{"formula": "bare a-InGaZnO4", "case": "surface Zn atom (bonded to 3 O, and to N of the adsorbate; 1.6 Å below the adsorbate-free surface's top heavy atom; one of 2 alike) beside intact adsorbed N2H4, at a coverage of 0.86/nm²", "xc": "PBEsol ΔSCF on r2SCAN+rVV10 geometries", "remark": "its lab check passed, but had no case like this; one small patch, and a learned potential made the glass; its calibration, in a metal, may not carry over", "Zn 2p3/2 XPS peak position on a binding-energy scale zeroed at the adsorbate-free surface's vacuum level and calibrated with one measured line [eV]": 1027.44}